Calculated properties

Crystal; Space group; System; Functional; Result
Ta5Mo2; R-3m, #166; -; HSE06; "electronic DOS in a window of about ±0.4 eV centered on the Fermi energy 0.718 states/eV per atom; Hill shear modulus 81.77 GPa; E_Hill 218.4 GPa; elastic stiffness constant C11 325.3 GPa; elastic stiffness constant C12 179.7 GPa; elastic stiffness constant C13 152.0 GPa"
TaIrSi; Pnma, #62; neutral C interstitial, cell size N_atoms = 24; r²SCAN+SOC; electronic DOS in a window of about ±0.4 eV centered on the Fermi energy 0.314 states/eV per atom
Y2PtSi3; P6/mmm, #191; -; r²SCAN+rVV10; electronic DOS in a window of about ±0.4 eV centered on the Fermi energy 0.309 states/eV per atom
Pt3Si; Pnma, #62; substitutional Cu impurity at the Pt site (site 2 of 2), sublattice concentration 1/24; PBEsol; electronic DOS in a window of about ±0.4 eV centered on the Fermi energy 0.290 states/eV per atom